{"compound": "adlayer of Cp on Ni/Si-terminated NiSi(010) (axes b < a < c)", "system": "lateral cell area: 1.16 nm²", "method": "rev-vdW-DF2", "work function (0.9 per nm²) [eV]": 4.35, "mean Bader charge per adsorbate (0.9 per nm²) [e]": -1.74, "work function (1.7 per nm²) [eV]": 3.83, "mean Bader charge per adsorbate (1.7 per nm²) [e]": -1.57, "work function (2.6 per nm²) [eV]": 3.64, "mean Bader charge per adsorbate (2.6 per nm²) [e]": -1.49}
{"compound": "SiF adlayer on the Si-terminated C49-TiSi2(021) surface (a < c < b)", "system": "lateral cell area: 1.36 nm²", "method": "rev-vdW-DF2", "remark": "the surface itself rearranges", "work function (5.9 per nm²) [eV]": 6.00, "mean Bader charge per adsorbate (5.9 per nm²) [e]": -0.20, "work function (7.4 per nm²) [eV]": 6.11, "mean Bader charge per adsorbate (7.4 per nm²) [e]": -0.17, "work function (9.6 per nm²) [eV]": 6.42, "mean Bader charge per adsorbate (9.6 per nm²) [e]": -0.13}
{"compound": "an adlayer of CO on N/Ti-terminated TiN(100)", "system": "1.07 nm² cell", "method": "rev-vdW-DF2", "work function (0.9 per nm²) [eV]": 3.45, "mean Bader charge per adsorbate (0.9 per nm²) [e]": -0.27, "work function (3.7 per nm²) [eV]": 3.99, "mean Bader charge per adsorbate (3.7 per nm²) [e]": -0.23, "work function (5.6 per nm²) [eV]": 4.23, "mean Bader charge per adsorbate (5.6 per nm²) [e]": -0.22}
{"compound": "ZrN", "space_group": "#225", "system": "unsupported (100) film with a thickness of 0.69 nm, made, 3 monolayers", "method": "RPBE on rescaled r2SCAN geometries", "remark": "this method missed its lab check on elements' work functions", "work function [eV]": 2.11}
{"compound": "AlRu", "space_group": "#221", "system": "free-standing [110] nanowire (d = 1.2 nm), 36-atom Al18Ru18 repeat unit", "method": "RPBE on rescaled r2SCAN geometries", "remark": "this method missed its lab check on elements' work functions", "work function [eV]": 4.14}
{"compound": "Ti/Al3Ti(110) adlayer system with atomic Ti on the Al termination", "system": "lateral cell area: 1.4 nm²", "method": "rev-vdW-DF2", "work function (0.7 per nm²) [eV]": 4.09, "mean Bader charge per adsorbate (0.7 per nm²) [e]": 0.53}
{"compound": "layer of N adatoms on ScSi(010) with Sc/Si termination (c < a < b setting)", "system": "lateral cell area: 1.16 nm²", "method": "rev-vdW-DF2", "remark": "the surface itself rearranges; at best metastable in rev-vdW-DF2; lies above a mixture of thinner and denser layers in rev-vdW-DF2", "work function (10.3 per nm²) [eV]": 3.38, "mean Bader charge per adsorbate (10.3 per nm²) [e]": -2.01}
{"compound": "C6H6* on Mo(111)", "system": "lateral cell area: 1.2 nm²", "method": "rev-vdW-DF2", "work function (3.3 per nm²) [eV]": 3.56, "mean Bader charge per adsorbate (3.3 per nm²) [e]": -1.07}
{"compound": "Rh(211) surface with a cyclopentadienyl adlayer", "system": "lateral cell area: 1.78 nm²", "method": "rev-vdW-DF2", "work function (0.6 per nm²) [eV]": 4.74, "mean Bader charge per adsorbate (0.6 per nm²) [e]": -0.13, "work function (1.1 per nm²) [eV]": 4.41, "mean Bader charge per adsorbate (1.1 per nm²) [e]": -0.16, "work function (1.7 per nm²) [eV]": 4.18, "mean Bader charge per adsorbate (1.7 per nm²) [e]": -0.20}
{"compound": "an adlayer of iPr-dad on Al/Co-terminated CoAl(110)", "system": "1.6 nm² cell, iPr-dad: 1,4-diisopropyl-1,4-diazabutadiene", "method": "rev-vdW-DF2", "work function (0.6 per nm²) [eV]": 4.22, "mean Bader charge per adsorbate (0.6 per nm²) [e]": -1.65, "work function (1.3 per nm²) [eV]": 3.76, "mean Bader charge per adsorbate (1.3 per nm²) [e]": -1.68, "work function (1.9 per nm²) [eV]": 3.34, "mean Bader charge per adsorbate (1.9 per nm²) [e]": -1.75}
{"compound": "pseudomorphic Cu/Ti(0001)", "system": "1 ML thick", "method": "r2SCAN+rVV10", "remark": "the slab's magnetism may be an artefact", "work function [eV]": 3.70, "shortest distance from the first layer to substrate Ti [Å]": 2.59, "magnitude of the top layer's Hirshfeld spin moment per atom [μB]": 0.00, "top layer's d-band centre relative to the Fermi level [eV]": -2.87}
{"compound": "C6H6* on Al-terminated γ-TiAl(110)", "system": "lateral cell area: 1.37 nm²", "method": "rev-vdW-DF2", "remark": "at best metastable in rev-vdW-DF2; a forced packing, past saturation", "work function (4.4 per nm²) [eV]": 3.90}
{"compound": "MoSi2", "space_group": "#139", "system": "unsupported (110) film with a thickness of 0.23 nm, made, number of atomic layers N = 1", "method": "PBEsol on rescaled r2SCAN geometries", "remark": "this method missed its lab check on elements' work functions", "work function [eV]": 4.77}
{"compound": "an adlayer of EtCp on Al/Ir-terminated IrAl(110)", "system": "1.02 nm² cell", "method": "rev-vdW-DF2", "remark": "a forced packing, past saturation", "work function (4.9 per nm²) [eV]": 4.24, "mean Bader charge per adsorbate (4.9 per nm²) [e]": -0.29}
{"compound": "Os", "space_group": "#194", "system": "unsupported (10-10) film with a thickness of 1.9 nm, made, 16 atomic layers, Os termination top and bottom, bulk-truncated d12 = 0.79 Å", "method": "RPBE on rescaled r2SCAN geometries", "remark": "this method missed its lab check on elements' work functions", "work function [eV]": 4.94}
{"compound": "H adatom overlayer on Al-terminated CuAl2(001) (θ phase)", "system": "lateral cell area: 1.46 nm²", "method": "rev-vdW-DF2", "work function (8.2 per nm²) [eV]": 4.71, "mean Bader charge per adsorbate (8.2 per nm²) [e]": -0.77, "work function (10.9 per nm²) [eV]": 5.16, "mean Bader charge per adsorbate (10.9 per nm²) [e]": -0.75, "work function (19.2 per nm²) [eV]": 5.97, "mean Bader charge per adsorbate (19.2 per nm²) [e]": -0.74}